Calculated properties

| Crystal | Case | Functional | Remark | Result |
|---|---|---|---|---|
| Ru(CO)5/RuAl(100) (Al termination, CH3CH(CH2)CH3 precoverage 3.1 nm⁻²) | 1.61 nm² surface supercell | rev-vdW-DF2 | this method missed its lab check on clean surfaces | surface binding energy of the adsorbate, E_b (negative if bound) -1.71 eV; change in adsorption energy relative to the clean surface (positive = weaker binding) 0.47 eV |
| ZnEt2 adsorbed on graphite(0001) | 0.77 intact molecules per nm² | r2SCAN+rVV10 | not checked against measurements | adsorption energy, negative when adsorption is favourable -0.56 eV |
| Rh(EtCp)(chd) adsorbed on Rh(211) precovered with 1.1 (EtCp) per nm² | 1.78 nm² cell, chd: 1,3-cyclohexadiene | r2SCAN+rVV10//rev-vdW-DF2 | the same calculation in rev-vdW-DF2 missed its lab check on clean surfaces; an adsorbate's ring lies on the surface, and has nearly left its metal; the slab's lower magnetic state isn't used | surface binding energy of the adsorbate, E_b (negative if bound) -3.82 eV; change in adsorption energy relative to the clean surface (positive = weaker binding) 0.41 eV |
| AsH3 on GaN(0001), top Ga atoms three-quarters OH-terminated and one-quarter H2O-terminated | 0.95 intact molecules per nm² | r2SCAN+rVV10 | not checked against measurements; the slab has an unscreened polarization field; the surface is metastable, as it has a lower form | adsorption energy, negative when adsorption is favourable -0.22 eV |
| WCl5 adsorbed on Cl-terminated Si(111), with one Cl on each top Si atom | 0.87 intact molecules per nm² | ωB97M-V//r2SCAN+rVV10 | not checked against measurements | adsorption energy, negative when adsorption is favourable -0.42 eV |
| adsorbed Cl on SiCl-precovered (5.7 nm⁻²) Ni-terminated δ-Ni2Si(100) (cell axes ordered b < a < c) | 1.05 nm² surface supercell | rev-vdW-DF2 | this method missed its lab check on clean surfaces; the layer rearranges into a higher form than its reference, and a lower one may exist | surface binding energy of the adsorbate, E_b (negative if bound) -3.07 eV; change in adsorption energy relative to the clean surface (positive = weaker binding) 0.50 eV |
| adsorbed Cl atom on the Si-terminated NbSi2(10-12) surface precovered with 7.8 CH3/nm² | 1.53 nm² surface supercell | optB88-vdW//rev-vdW-DF2 | the same calculation in rev-vdW-DF2 missed its lab check on clean surfaces; the surface itself rearranges; may include a further rebuilding of the surface | surface binding energy of the adsorbate, E_b (negative if bound) -3.47 eV; change in adsorption energy relative to the clean surface (positive = weaker binding) 0.20 eV |
| AsH3 adsorbate on a bare m-HfO2(001) slab | 0.95 intact molecules per nm² | RPBE-D3//r2SCAN+rVV10 | not checked against measurements; the surface is metastable, as it has a lower form | adsorption energy, negative when adsorption is favourable -0.60 eV |
| Pt(CH2CHCH2)2 adsorbed on Si-terminated PtSi(011) (axes b < a < c) precovered with 5.7 Cl per nm² | 1.58 nm² cell | rev-vdW-DF2 | this method missed its lab check on clean surfaces | surface binding energy of the adsorbate, E_b (negative if bound) -0.66 eV; change in adsorption energy relative to the clean surface (positive = weaker binding) 3.22 eV |
| CO2 on the (211) surface of iridium precovered with 5.5 oxygen atoms per nm² | 1.09 nm² surface supercell | rev-vdW-DF2 | this method missed its lab check on clean surfaces | surface binding energy of the adsorbate, E_b (negative if bound) -0.25 eV |
| O2 adsorbed on the clean InAs(110) surface | 0.64 intact molecules per nm² | ωB97M-V//r2SCAN+rVV10 | the same calculation in r2SCAN+rVV10 missed its lab check; a bond of the surface opens | adsorption energy, negative when adsorption is favourable -0.89 eV |
| MeOH adsorbed on hydroxylated MgO(111), with 13.1 bridging OH per nm² | 1.09 intact molecules per nm² | RPBE-D3//r2SCAN+rVV10 | not checked against measurements | adsorption energy, negative when adsorption is favourable -0.60 eV |
| Ru(acac)3 adsorbed on Ru(10-15) precovered with 5.9 O per nm² | 1.69 nm² cell, acac: acetylacetonate | rev-vdW-DF2 | this method missed its lab check on clean surfaces; the layer rearranges into a higher form than its reference, and a lower one may exist; the search may have missed a lower arrangement of the layer | surface binding energy of the adsorbate, E_b (negative if bound) -3.16 eV; change in adsorption energy relative to the clean surface (positive = weaker binding) 2.44 eV |
| HBr adsorbed on Br-precovered (8.6 nm⁻²) Al-terminated Al3Ti(110) | 1.4 nm² surface supercell | optB88-vdW//rev-vdW-DF2 | the same calculation in rev-vdW-DF2 missed its lab check on clean surfaces; the surface itself rearranges; the layer rearranges into a lower form than its reference; the layer has a lower arrangement that the search missed; may include a further rebuilding of the surface | surface binding energy of the adsorbate, E_b (negative if bound) -0.29 eV; change in adsorption energy relative to the clean surface (positive = weaker binding) 0.02 eV |
| Mo(CO)6 on the (321) surface of molybdenum precovered with 10.8 oxygen atoms per nm² | 1.67 nm² surface supercell | rev-vdW-DF2 | this method missed its lab check on clean surfaces; an adsorbed state may be short-lived | surface binding energy of the adsorbate, E_b (negative if bound) -0.48 eV |
| AlH2(MeCp) adsorbed on Al-terminated D023-ZrAl3(110) | - | RPBE//rev-vdW-DF2 | the same calculation in rev-vdW-DF2 missed its lab check | surface binding energy of the adsorbate, E_b (negative if bound) -1.55 eV; formation energy with Al(s), CH4(g) and H2(g) as reference states 6.30 eV |
| MeOH adsorbed on Ge(111), with one Cl on each top Ge atom | coverage 0.80 per nm², intact | rev-vdW-DF2//r2SCAN+rVV10 | not checked against measurements | adsorption energy, negative when adsorption is favourable -0.18 eV |
| Al(C2H5)3 adsorbate on the RhAl(110) slab with mixed Al–Rh termination and a pre-existing adlayer of 3.0 CH2CHCH2 units per nm² | 1.01 nm² surface supercell | r2SCAN+rVV10//rev-vdW-DF2 | the same calculation in rev-vdW-DF2 missed its lab check on clean surfaces; it may split as it lands | surface binding energy of the adsorbate, E_b (negative if bound) -1.20 eV; change in adsorption energy relative to the clean surface (positive = weaker binding) 0.78 eV |
| O2 adsorbate on the clean (100) surface of nickel | 1.04 intact molecules per nm² | vdW-DF2 | the same calculation in r2SCAN+rVV10 missed its lab check; at best metastable, as a reacted form is lower in r2SCAN+rVV10 | adsorption energy, negative when adsorption is favourable -0.92 eV |
| SiCl4 on CO-precovered (9.6 nm⁻²) Si-terminated tetragonal WSi2(112) | 1.24 nm² surface supercell | rev-vdW-DF2 | this method missed its lab check on clean surfaces; the surface itself rearranges; the layer rearranges into a lower form than its reference; the layer has a lower arrangement that the search missed; the search may have missed a lower arrangement of the layer; may include a further rebuilding of the surface; the layer is metastable | surface binding energy of the adsorbate, E_b (negative if bound) -0.43 eV; change in adsorption energy relative to the clean surface (positive = weaker binding) -0.02 eV |
| Si2H6 adsorbed on bare bixbyite In2O3(111) | coverage 0.56 per nm², intact | r2SCAN+rVV10 | not checked against measurements; at best metastable, as a reacted form is lower in r2SCAN+rVV10 | adsorption energy, negative when adsorption is favourable -0.71 eV |
| C2H4/monolayer WS2, freestanding | 0.72 intact molecules per nm² | rev-vdW-DF2//r2SCAN+rVV10 | not checked against measurements | adsorption energy, negative when adsorption is favourable -0.19 eV |
| pyridine adsorbed on bare GaSb(110) | coverage 0.63 per nm², intact | ωB97M-V//r2SCAN+rVV10 | the same calculation in r2SCAN+rVV10 missed its lab check | adsorption energy, negative when adsorption is favourable -1.39 eV |
| WF6(ads) on β-Si3N4(10-10), surface termination 4.5 NH2/nm² + 4.5 NH/nm² | 0.76 intact molecules per nm² | r2SCAN+rVV10 | not checked against measurements; a bond of the surface opens | adsorption energy, negative when adsorption is favourable -1.27 eV |
| Si2H6 adsorbed on an IrSi(011) slab (axes b < a < c), Si-terminated and precovered with 5.1 F per nm² | 1.57 nm² surface supercell | r2SCAN+rVV10//rev-vdW-DF2 | the same calculation in rev-vdW-DF2 missed its lab check on clean surfaces; an adsorbed state may be short-lived; it may split as it lands | surface binding energy of the adsorbate, E_b (negative if bound) -0.87 eV |
| SiH4 on Cp-covered CoSi(100) (mixed Co/Si termination, initially 1.9 Cp ligands per nm²) | 1.56 nm² surface supercell | r2SCAN+rVV10//rev-vdW-DF2 | the same calculation in rev-vdW-DF2 missed its lab check on clean surfaces; the slab's lower magnetic state isn't used | surface binding energy of the adsorbate, E_b (negative if bound) -1.34 eV |
| GeH4 on hydroxylated rutile SnO2 (110) with 4.7 on-top OH and 4.7 bridging OH groups per nm² | 0.78 intact molecules per nm² | r2SCAN+rVV10 | not checked against measurements; depends on the slab's thickness | adsorption energy, negative when adsorption is favourable -0.24 eV |
| Ni(iPr-dad)2 adsorbed on Ni/Si-terminated NiSi(111) precovered with 3.9 Cl per nm² | 1.54 nm² cell, iPr-dad: 1,4-diisopropyl-1,4-diazabutadiene | RPBE//rev-vdW-DF2 | the same calculation in rev-vdW-DF2 missed its lab check on clean surfaces; includes a transfer of charge that depends on the cell, and is probably overstated; the search may have missed a lower arrangement of the layer | surface binding energy of the adsorbate, E_b (negative if bound) 0.26 eV |
| MoCl5 adsorbed on α-cristobalite SiO2(101) with 4.9 Si-CH3 per nm² | coverage 0.61 per nm², intact | r2SCAN+rVV10 | not checked against measurements; at best metastable, as a reacted form is lower in r2SCAN+rVV10 | adsorption energy, negative when adsorption is favourable -0.38 eV |
| cyclo-CH2CH2CH2CH2CH2CH2 adsorbed on the Si/Ti-terminated Ti5Si3(0001) surface | - | RPBE//rev-vdW-DF2 | the same calculation in rev-vdW-DF2 missed its lab check; the program warned about an electronic state | surface binding energy of the adsorbate, E_b (negative if bound) 0.27 eV; formation energy with CH4(g) and H2(g) as reference states 4.98 eV |
| GaMe3 adsorbed on fluorinated α-Al2O3(0001), with 5.1 terminal F and 5.1 bridging F per nm² | 0.73 intact molecules per nm² | r2SCAN+rVV10 | not checked against measurements; partly dissociated, with a bond stretched by over 18%; at best metastable, as a reacted form is lower in r2SCAN+rVV10; a bond of the surface opens | adsorption energy, negative when adsorption is favourable -1.05 eV |
| adsorbed SiCl4 on tetragonal MoSi2(112) (Si termination, 5.6 I/nm² preadsorbed) | 1.24 nm² surface supercell | r2SCAN+rVV10//rev-vdW-DF2 | the same calculation in rev-vdW-DF2 missed its lab check on clean surfaces; the surface itself rearranges | surface binding energy of the adsorbate, E_b (negative if bound) -0.34 eV; change in adsorption energy relative to the clean surface (positive = weaker binding) 0.08 eV |